Calculations on Ta2Be2Si (Cmcm, No. 63) with r²SCAN+rVV10 yield a planar-surface α_s of 46 %, a −ε′/ε″ (633 nm) of 0.00 and a R at 633 nm of 51 %.